First-principles data

SnZn2Se2Te (P-3m1) / SevenNet-l3i5 (machine-learned potential) / shear modulus (Hill average) 18.79 GPa / Young's modulus (Hill average) 50.53 GPa / elastic constant C11 74.71 GPa / elastic constant C12 42.43 GPa / elastic constant C13 42.92 GPa / elastic constant C33 81.22 GPa
thallium gallium aluminum antimonide (TlGaAlSb3) (Imm2) / PW91 / formation energy -0.1 eV per atom
ordered Ge0.875Sn0.125 (P3m1) / GFN1-xTB (tight binding) / lowest optical phonon at the zone centre (negative if imaginary) 32.84 cm⁻¹
ordered WSe1.75S0.25 (Cm) / PBE+D3(BJ) / hole mass (harmonic mean over directions) 0.809 m_e
HfO2 (hafnium dioxide), sheet, both in-plane lattice constants changed by +2.4% / GGA-PBE / electron affinity 2.9 eV
GeSi5 (P3m1), external pressure of 3 GPa / HSE / calculated band gap 1.1 eV
niobium platinum sulfide (NbPtS4) (P2/m) / PBE+D3(BJ) / volume 19 Å³ per atom
Al2O3 (aluminium oxide) (R3m) / GLLB-SC / calculated band gap 7.3 eV; vs lab value: Al2O3 (α, R-3c): band gap = 8.7 eV (single crystal)